Within BEEF-vdW, Cs2GeCl5I [I4mm] (-0.75% biaxial strain in the (110) plane) is found to have a volume per atom of 35.8 Å³/atom.

Within r²SCAN, LiNbO3-type ZnGeO₃ [R3c] (remark: without LO-TO splitting) is found to have a highest optical phonon frequency at Γ of 751 cm-1.

Within r2SCAN+rVV10, ScInSb₂S₆ [R3m] ((0001) in-plane biaxial strain of -3%) is found to have a frequency of the lowest Γ-point optical mode (negative values denote imaginary frequencies) of 19.13 cm-1.

Within PET-OMat-S+D3(BJ) (machine-learned potential), Sn₃Pt₂S₈Se₂ [P3m1] (uniaxial strain ε = -1.5% along [11-20]) is found to have a frequency of the lowest Γ-point optical mode (negative values denote imaginary frequencies) of 17.23 cm-1.